Calculated properties

Within RPBE//rev-vdW-DF2, the reaction BH3* → BH2* + H* on Ru(0001) precovered with 11.8 O per nm² (1.02 nm² cell) (remark: not checked against measurements) is found to have a ΔE_r (each adsorbed species calculated separately) of -0.01 eV.

Within optB88-vdW//rev-vdW-DF2, the reaction SiHI3* → SiI3* + H* on Co/Si-terminated CoSi2(110) (remark: not checked against measurements) is found to have a ΔE_r (each adsorbed species calculated separately) of -0.95 eV.